Computed values

(10-10) surface of α-quartz SiO2 bearing 7.6 vicinal silanols per nm², loss peak (mostly the O-H stretch of weakly hydrogen-bonded OH bonded to Si) in the infrared difference spectrum (after less before, reacting groups only, field normal to the surface, 20 cm-1 line width) of the step O-H* + SiMe3(NMe2) → O-SiMe3* + HNMe2, A_cell = 1.3 nm² by r2SCAN+rVV10 (remark: not checked against measurements; the product may have lower forms) -> integrated IR intensity of a single line as high as the loss peak, per cell 8.9 km/mol